Computed values

hydrogenated amorphous silicon carbonitride (SiCN:H) with 39% H (modelled as Si36N22C28H54), reaction Si-CH3 + HF → Si-F + CH4 of one molecule with one Si-CH3 bond, at one 1.87 Å bond picked as typical, with the attacked Si bonded to 1 H and 3 C, and the leaving C to 3 H and 1 Si at angles of 105°, 113° and 114° to the bond by r²SCAN on r²SCAN+rVV10 geometries (remark: not checked against measurements; the glass is a bond-switching model) -> energy of the molecule beside the bond before it reacts (relative to the free gas and the empty glass) -0.46 eV